DFT results

Q: What does r2SCAN + T-matrix and Boltzmann transport give for interstitial Cr in 4H-SiC (P63mc) (4H polytype, charge +1, 1 unpaired electron, no free-carrier scattering, 1e20 defects/cm³, averaged over directions) (remark: this method missed its lab check on dopants that give free carriers; the defect's scattering is probably a little low; leaves out scattering by the defect's spin or reorientation)?
A: The lattice thermal conductivity at 300 K (with only the defect's force-constant change, as if it had no mass) is 315 W/(m K).